First-principles data

Task: estimate the N12 result for Pt3Al (I4/mcm).
Answer: density of states within about 0.4 eV of the Fermi level 0.530 states/eV per atom

Q: What does DFT (r2SCAN) give for a Ti dopant on a Sc site (TiSc) in scandium niobium arsenide (ScNbAs) (P4/nmm) (1 in 8)?
A: The density of states within about 0.4 eV of the Fermi level is 0.549 states/eV per atom.